Calculated properties

C24H16N2 (space group Cm) / r2SCAN+rVV10 / gap slope with pressure -95.5 meV/GPa / computed gap slope with log volume 1.21 eV / computed least direct gap slope with log volume 0.32 eV / hydrostatic bulk modulus 12.7 GPa
Ti2IrPtCu2In2 (space group P-4m2) / r2SCAN meta-GGA / elastic constant (C11) 249 GPa / elastic constant (C12) 97.7 GPa / elastic constant (C13) 163 GPa / elastic constant (C33) 181 GPa / elastic constant (C44) 71.1 GPa / elastic constant (C66) 8.3 GPa
Ni5Pt7 (space group Pmm2) / r2SCAN meta-GGA / resistivity times mean free path along worst axis 19.6 ×10⁻¹⁶ Ω m² / spin polarisation of current 39 %
Ga2SnBi2 (space group P4/mbm) / r2SCAN+rVV10 / width of hyperbolic range 0.00 eV / mean interband ε2 from 800 to 2500 nm 84
Rb3Ag2MgBr9 (space group P-3m1) / r2SCAN+rVV10 / wavelength (dip in reflectance) 480 nm / reflectance (dip in reflectance) 1 %
Na3Sc3GeO8 (space group R-3m) / r2SCAN + spin-orbit coupling / valence spin splitting 0.00 meV / valence spin splitting coefficient α 0.00 eV Å / conduction spin splitting 0.00 meV / conduction spin splitting coefficient α 0.00 eV Å
CaAg3In2 (space group P6_3/mmc) / r2SCAN meta-GGA / unscreened plasma energy of free electrons 5.81 eV / least unscreened plasma energy over polarisations 5.44 eV / lowest plasmon 10.02 eV / plasmonic quality −ε1/ε2 at 633 nm 0.48 / sunlight absorbed by an opaque piece 28 % / daylight through a 10 nm film 19 %
SmBiO2Br2 (space group P4mm) / r2SCAN+rVV10 / electron density of states mass 0.29 m_e / effective density of conduction states at 300 K 4e+18 per cm³ / distance to the next conduction band 2.40 eV / hole mass 1.6 m_e / hole density of states mass 4.8 m_e / effective density of valence states at 300 K 2.7e+20 per cm³
YNi9In2 (space group P4/mbm) / r2SCAN meta-GGA / log moment slope with log volume 1.81 / hydrostatic bulk modulus 156 GPa
ScNi2Al5 (space group Immm) / r2SCAN meta-GGA / field gradient Vzz (Sc) 4.45 ×10²¹ V/m² / field gradient's asymmetry (Sc) 0.21 / quadrupole coupling size (Sc) 23.7 MHz / highest NQR line (Sc) 5.05 MHz / field gradient Vzz (Ni) 1.03 ×10²¹ V/m² / field gradient's asymmetry (Ni) 0.30
Rb2CoF6 (space group Fm-3m) / r2SCAN+U / bulk modulus 22 GPa
BaAu2As2 (space group C2/m) / r2SCAN meta-GGA / colour CIELAB (L*) 68 / colour CIELAB (a*) 0.00 / colour CIELAB (b*) -3 / colour CIELAB (C*) 3